Computed values

PET-OMat-S (machine-learned potential) predicts that Hf₄CN₃ [C2/m] has a lowest optical phonon at the zone centre (negative if imaginary) of 111.0 cm⁻¹.
DFT (r2SCAN) predicts that substitutional antimony on the titanium site (SbTi) in tetragonal Zn₂TiO₄ (1-in-4 replacement) has a calculated widest gap near the Fermi level of 2.664 eV and a calculated gap between filled and empty levels of 0.000 eV. Experiment gives undoped Zn2TiO4 (cubic inverse spinel, Fd-3m) an optical gap of 3.44 eV (direct Tauc plot, phase assigned within multiphase powder, diffuse reflectance Tauc plot).
DFT (r2SCAN) predicts that substitutional gold on the zinc site (AuZn) in mercury zinc telluride HgZnTe₂ [R3m] (1-in-7 replacement) has a calculated widest gap near the Fermi level of 0.291 eV and a calculated gap between filled and empty levels of 0.000 eV.
WC predicts that Cd4SeS3 [P-43m] (remark: doubtful: it includes the strain energy of another functional's geometry) has an energy of mixing from CdS and CdSe in the F-43m structure of 4.365 meV/atom.
r2SCAN+rVV10 predicts that the (010) surface of SnSiO4 [P21212] (9.8 Å film) (remark: doubtful: it includes the strain energy of another functional's geometry) has a surface energy of 1.39 J/m².
HSE03 predicts that alpha-LiH2N [I-4] has a calculated widest gap near the Fermi level of 4.649 eV and a calculated gap between filled and empty levels of 4.649 eV.
DFT (PBE) predicts that Sn₂GeCSi₈ [Cm] (remark: doubtful: it includes the strain energy of another functional's geometry) has an energy of mixing from SnGeSi4 and SnCSi4 in the Cm structure of 26.53 meV/atom.
DFT (r2SCAN) predicts that substitutional gallium on the silicon site (GaSi) (site 2 of 4) in Ge₂Si [Pm] (1-in-8 replacement) has a calculated widest gap near the Fermi level of 0.423 eV and a calculated gap between filled and empty levels of 0.000 eV.
DFT (LDA) gives a freestanding sheet of ruthenium palladium aluminum iodide RuPd₄AlI₂ [I4/mmm] (layer number N = 1) a calculated band gap of 0.00 eV.
DFT (PBEsol) gives a (010) slab of zirconium titanium chromium nitride Zr₂Ti₂CrN₅ [Immm] (film thickness 8.7 Å) a mean distance to the nearest neighbour of 2.091 Å, a distance between the film's outermost nuclei of 6.981 Å and a shortest distance between two atoms of 1.993 Å.
PBE+SOC gives a (100) slab of Nb₂GeSe [Imm2] (film thickness 3.4 Å) a work function of 4.79 eV.
DFT (PBEsol) gives a neutral N vacancy (next to 3 Ge) in Ge3Si3N8 [P-6] (28-atom cell) a mean outward shift of the defect site's first shell of neighbours of -0.113 Å and a largest shift of a host atom of 0.113 Å.